Simulation summary

Crystal, System, Method, Remark, Result
"InGaZnO₄ (amorphous, low density, 4.75 g/cm³)", "Ga atom (neighbours O at 1.82, 1.84, 1.85 and 1.89 Å; nearest metal Zn at 2.71 Å; 4.13 Å from the defect) at an O vacancy (charge +1; the missing O was bonded to 2 In, 1 Ga and 1 Zn; nearest metals Ga at 1.9 Å, Zn at 2.4 Å, In at 2.7 Å, In at 2.8 Å and Zn at 3.4 Å)", r2SCAN, not checked against measurements; a learned potential made the glass; this method's Ga and In couplings were 30 to 70% too small in two measured radicals; the isotropic part lacks core polarization; this form is never the stable one in HSE06, isotropic ⁶⁹Ga hyperfine coupling 48.2 MHz; principal ⁶⁹Ga hyperfine value (smallest in size) 45.5 MHz; principal ⁶⁹Ga hyperfine value (middle in size) 46.2 MHz; principal ⁶⁹Ga hyperfine value (largest in size) 52.9 MHz
amorphous gallium zinc oxide with an atomic Ga:Zn ratio of 2:1, "Ga atom (neighbours O at 1.85, 1.87, 1.92 and 1.97 Å; nearest metal Ga at 2.92 Å; 2.21 Å from the defect) at an O vacancy (charge +1; the missing O was bonded to 3 Ga; nearest metals Ga at 1.6 Å, Ga at 1.9 Å, Ga at 2.2 Å, Zn at 3.4 Å and Ga at 3.5 Å)", r2SCAN, not checked against measurements; a learned potential made the glass; this method's Ga and In couplings were 30 to 70% too small in two measured radicals; the isotropic part lacks core polarization; this form is never the stable one in HSE06, isotropic ⁶⁹Ga hyperfine coupling 20.6 MHz; principal ⁶⁹Ga hyperfine value (smallest in size) 12.6 MHz; principal ⁶⁹Ga hyperfine value (middle in size) 14.1 MHz; principal ⁶⁹Ga hyperfine value (largest in size) 35.0 MHz
amorphous In-Ga-Zn oxide (In:Ga:Zn = 2:1:1), "Ga atom (neighbours O at 1.86 and 1.88 Å; H at 1.78 Å; nearest metal Zn at 2.97 Å; 1.78 Å from the defect) with the most spin in its sphere at an O vacancy holding one H (charge 0; as H on metal; the missing O was bonded to 1 In, 1 Ga and 1 Zn; nearest metals Zn at 2.0 Å, Ga at 2.2 Å, In at 2.2 Å, Ga at 3.0 Å and Zn at 3.5 Å)", HSE06 on r²SCAN geometries, not checked against measurements; a learned potential made the glass; the structure isn't a minimum in HSE06; it may ionize in a larger cell; this method's Ga and In couplings were 30 to 70% too small in two measured radicals; the isotropic part lacks core polarization; this form is never the stable one in HSE06, isotropic ⁶⁹Ga hyperfine coupling 2880 MHz; principal ⁶⁹Ga hyperfine value (smallest in size) 2807 MHz; principal ⁶⁹Ga hyperfine value (middle in size) 2810 MHz; principal ⁶⁹Ga hyperfine value (largest in size) 3023 MHz
"amorphous mixed oxide of indium, gallium and zinc in the atomic proportions 1:3:2", "Ga atom (neighbours O at 1.85, 1.88, 1.90, 2.00 and 2.25 Å; nearest metal Zn at 2.88 Å; 3.88 Å from the defect) at an O vacancy (charge +1; the missing O was bonded to 3 Ga; nearest metals Ga at 1.7 Å, Ga at 1.9 Å, Ga at 2.2 Å, Ga at 3.4 Å and Ga at 3.5 Å)", r2SCAN, not checked against measurements; a learned potential made the glass; this method's Ga and In couplings were 30 to 70% too small in two measured radicals; the isotropic part lacks core polarization; this form is never the stable one in HSE06, isotropic ⁶⁹Ga hyperfine coupling 18.7 MHz; principal ⁶⁹Ga hyperfine value (smallest in size) 17.9 MHz; principal ⁶⁹Ga hyperfine value (middle in size) 18.2 MHz; principal ⁶⁹Ga hyperfine value (largest in size) 20.0 MHz
amorphous In-Ga-Zn oxide (In:Ga:Zn = 1:4:1), "Ga atom (neighbours O at 1.81, 1.88, 1.90 and 1.95 Å; nearest metal Ga at 2.75 Å; 2.08 Å from the defect) at an O vacancy (charge +1; the missing O was bonded to 3 Ga; nearest metals Ga at 1.7 Å, Ga at 2.0 Å, Ga at 2.1 Å, Ga at 2.8 Å and Ga at 3.4 Å)", r2SCAN, not checked against measurements; a learned potential made the glass; this method's Ga and In couplings were 30 to 70% too small in two measured radicals; the isotropic part lacks core polarization; this form is never the stable one in HSE06, isotropic ⁶⁹Ga hyperfine coupling 86.2 MHz; principal ⁶⁹Ga hyperfine value (smallest in size) 78.8 MHz; principal ⁶⁹Ga hyperfine value (middle in size) 81.0 MHz; principal ⁶⁹Ga hyperfine value (largest in size) 98.8 MHz
"amorphous mixed oxide of indium, gallium and zinc in the atomic proportions 1:2:1", "Ga atom (neighbours O at 1.82, 1.88 and 1.92 Å; nearest metal Zn at 3.17 Å; 1.9 Å from the defect) with the most spin in its sphere at an O vacancy (charge +1; the missing O was bonded to 1 In, 1 Ga and 1 Zn; nearest metals Ga at 1.9 Å, Zn at 2.3 Å, In at 2.5 Å, Ga at 3.2 Å and Zn at 3.2 Å)", HSE06 on r²SCAN geometries, not checked against measurements; a learned potential made the glass; this method's Ga and In couplings were 30 to 70% too small in two measured radicals; the isotropic part lacks core polarization; this form is never the stable one in HSE06, isotropic ⁶⁹Ga hyperfine coupling 2090 MHz; principal ⁶⁹Ga hyperfine value (smallest in size) 2032 MHz; principal ⁶⁹Ga hyperfine value (middle in size) 2033 MHz; principal ⁶⁹Ga hyperfine value (largest in size) 2207 MHz
amorphous gallium zinc oxide with an atomic Ga:Zn ratio of 1:1, "Ga atom (neighbours O at 1.84, 1.86 and 1.91 Å; H at 1.61 Å; nearest metal Ga at 2.86 Å; 1.55 Å from the defect) at an O vacancy holding one H (charge 0; as H on metal; the missing O was bonded to 2 Ga and 1 Zn; nearest metals Ga at 1.6 Å, Ga at 2.0 Å, Zn at 2.2 Å, Ga at 3.3 Å and Ga at 3.5 Å)", LAK on r²SCAN geometries, not checked against measurements; a learned potential made the glass; it may ionize in a larger cell; the isotropic part lacks core polarization; this form is never the stable one in HSE06, isotropic ⁶⁹Ga hyperfine coupling -140 MHz; principal ⁶⁹Ga hyperfine value (smallest in size) -126 MHz; principal ⁶⁹Ga hyperfine value (middle in size) -145 MHz; principal ⁶⁹Ga hyperfine value (largest in size) -150 MHz
amorphous Ga2O3, "Ga atom (neighbours O at 1.82, 1.87 and 1.90 Å; nearest metal Ga at 2.99 Å; 2.2 Å from the defect) with the most spin in its sphere at interstitial H (charge 0; as a hydroxyl; nearest metals Ga at 2.2 Å, Ga at 2.6 Å, Ga at 2.7 Å, Ga at 2.7 Å and Ga at 2.7 Å)", LAK on r²SCAN geometries, not checked against measurements; a learned potential made the glass; the isotropic part lacks core polarization; this form is never the stable one in HSE06, isotropic ⁶⁹Ga hyperfine coupling 3368 MHz; principal ⁶⁹Ga hyperfine value (smallest in size) 3275 MHz; principal ⁶⁹Ga hyperfine value (middle in size) 3275 MHz; principal ⁶⁹Ga hyperfine value (largest in size) 3555 MHz
amorphous gallium zinc oxide with an atomic Ga:Zn ratio of 1:5, "Ga atom (neighbours O at 1.85, 1.86 and 1.92 Å; nearest metal Ga at 3.12 Å; 1.73 Å from the defect) with the most spin in its sphere at an O vacancy (charge +1; the missing O was bonded to 1 Ga and 2 Zn; nearest metals Ga at 1.7 Å, Zn at 1.9 Å, Zn at 2.3 Å, Zn at 3.3 Å and Zn at 3.6 Å)", HSE06 on r²SCAN geometries, not checked against measurements; a learned potential made the glass; the structure isn't a minimum in HSE06; this method's Ga and In couplings were 30 to 70% too small in two measured radicals; the isotropic part lacks core polarization; this form is never the stable one in HSE06, isotropic ⁶⁹Ga hyperfine coupling 1802 MHz; principal ⁶⁹Ga hyperfine value (smallest in size) 1730 MHz; principal ⁶⁹Ga hyperfine value (middle in size) 1731 MHz; principal ⁶⁹Ga hyperfine value (largest in size) 1945 MHz
amorphous Ga-Zn oxide (Ga:Zn = 5:1), "Ga atom (neighbours O at 1.83, 1.84, 1.85 and 1.91 Å; H at 1.94 Å; nearest metal Zn at 2.90 Å; 1.94 Å from the defect) at interstitial H (charge 0; as H on metal; nearest metals Zn at 1.9 Å, Ga at 1.9 Å, Ga at 2.2 Å, Ga at 2.9 Å and Zn at 2.9 Å)", LAK on r²SCAN geometries, a learned potential made the glass; the isotropic part lacks core polarization; this form is never the stable one in HSE06, isotropic ⁶⁹Ga hyperfine coupling -81.5 MHz; principal ⁶⁹Ga hyperfine value (smallest in size) -63.9 MHz; principal ⁶⁹Ga hyperfine value (middle in size) -88.9 MHz; principal ⁶⁹Ga hyperfine value (largest in size) -91.7 MHz
"amorphous mixed oxide of indium, gallium and zinc in the atomic proportions 1:1:2", metal with the most spin at an O vacancy (charge +1), LAK on r²SCAN geometries, not checked against measurements; a learned potential made the glass; the isotropic part lacks core polarization; such forms are almost never the stable ones; some sites may ionize in a larger cell; some sites aren't minima in HSE06, isotropic ⁶⁹Ga hyperfine coupling (mean over 17 sites where that is Ga) 1364 MHz; isotropic ⁶⁹Ga hyperfine coupling (lowest of 17 sites where that is Ga) 760 MHz; isotropic ⁶⁹Ga hyperfine coupling (highest of 17 sites where that is Ga) 2077 MHz; scatter (1σ) of the isotropic ⁶⁹Ga hyperfine coupling (over 17 sites where that is Ga) 417 MHz
amorphous indium gallium oxide with an atomic In:Ga ratio of 1:1, "Ga atom (neighbours O at 1.83, 1.94, 2.04 and 2.10 Å; nearest metal Ga at 2.71 Å; 1.73 Å from the defect) with the most spin in its sphere at an O vacancy (charge +1; the missing O was bonded to 1 In and 2 Ga; nearest metals Ga at 1.7 Å, Ga at 1.7 Å, In at 2.6 Å, In at 3.6 Å and In at 3.9 Å)", r2SCAN, not checked against measurements; a learned potential made the glass; this method's Ga and In couplings were 30 to 70% too small in two measured radicals; the isotropic part lacks core polarization; this form is never the stable one in HSE06, isotropic ⁶⁹Ga hyperfine coupling 1327 MHz; principal ⁶⁹Ga hyperfine value (smallest in size) 1270 MHz; principal ⁶⁹Ga hyperfine value (middle in size) 1272 MHz; principal ⁶⁹Ga hyperfine value (largest in size) 1438 MHz
"amorphous mixed oxide of indium, gallium and zinc in the atomic proportions 1:3:6", "Ga atom (neighbours O at 1.86, 1.88, 1.92, 1.95 and 2.07 Å; nearest metal Zn at 2.79 Å; 4.07 Å from the defect) at an O vacancy (charge +1; the missing O was bonded to 2 Ga and 1 Zn; nearest metals Ga at 1.6 Å, Ga at 1.8 Å, Zn at 2.5 Å, Ga at 3.4 Å and Zn at 3.5 Å)", r2SCAN, not checked against measurements; a learned potential made the glass; this method's Ga and In couplings were 30 to 70% too small in two measured radicals; the isotropic part lacks core polarization; this form is never the stable one in HSE06, isotropic ⁶⁹Ga hyperfine coupling -18.9 MHz; principal ⁶⁹Ga hyperfine value (smallest in size) -18.5 MHz; principal ⁶⁹Ga hyperfine value (middle in size) -19.0 MHz; principal ⁶⁹Ga hyperfine value (largest in size) -19.3 MHz
amorphous In-Ga-Zn oxide (In:Ga:Zn = 2:3:1), "Ga atom (neighbours O at 1.84, 1.84 and 1.94 Å; nearest metal Ga at 3.14 Å; 1.8 Å from the defect) with the most spin in its sphere at an O vacancy (charge +1; the missing O was bonded to 2 In and 1 Ga; nearest metals Ga at 1.8 Å, In at 2.5 Å, In at 2.5 Å, Zn at 2.9 Å and Ga at 3.0 Å)", HSE06 on r²SCAN geometries, not checked against measurements; a learned potential made the glass; it may ionize in a larger cell; this method's Ga and In couplings were 30 to 70% too small in two measured radicals; the isotropic part lacks core polarization; this form is never the stable one in HSE06, isotropic ⁶⁹Ga hyperfine coupling 2669 MHz; principal ⁶⁹Ga hyperfine value (smallest in size) 2604 MHz; principal ⁶⁹Ga hyperfine value (middle in size) 2607 MHz; principal ⁶⁹Ga hyperfine value (largest in size) 2796 MHz
"amorphous mixed oxide of indium, gallium and zinc in the atomic proportions 5:1:6", "Ga atom (neighbours O at 1.82, 1.84 and 1.95 Å; nearest metal Zn at 2.69 Å; 2.47 Å from the defect) with the most spin in its sphere at an O vacancy holding one H (charge 0; as H on metal; the missing O was bonded to 3 In and 1 Ga; nearest metals In at 2.2 Å, Ga at 2.5 Å, In at 2.7 Å, In at 2.9 Å and Zn at 3.4 Å)", r2SCAN, not checked against measurements; a learned potential made the glass; it may ionize in a larger cell; this method's Ga and In couplings were 30 to 70% too small in two measured radicals; the isotropic part lacks core polarization; this form is never the stable one in HSE06, isotropic ⁶⁹Ga hyperfine coupling 1196 MHz; principal ⁶⁹Ga hyperfine value (smallest in size) 1141 MHz; principal ⁶⁹Ga hyperfine value (middle in size) 1146 MHz; principal ⁶⁹Ga hyperfine value (largest in size) 1302 MHz
amorphous indium gallium oxide with an atomic In:Ga ratio of 1:2, "Ga atom (neighbours O at 1.78, 1.95 and 1.97 Å; nearest metal Ga at 2.92 Å; 4.09 Å from the defect) with the most spin in its sphere at an O vacancy (charge +1; the missing O was bonded to 1 In and 2 Ga; nearest metals Ga at 1.7 Å, In at 1.9 Å, Ga at 2.3 Å, In at 2.7 Å and Ga at 3.5 Å)", LAK on r²SCAN geometries, not checked against measurements; a learned potential made the glass; the isotropic part lacks core polarization; this form is never the stable one in HSE06, isotropic ⁶⁹Ga hyperfine coupling 2905 MHz; principal ⁶⁹Ga hyperfine value (smallest in size) 2832 MHz; principal ⁶⁹Ga hyperfine value (middle in size) 2835 MHz; principal ⁶⁹Ga hyperfine value (largest in size) 3050 MHz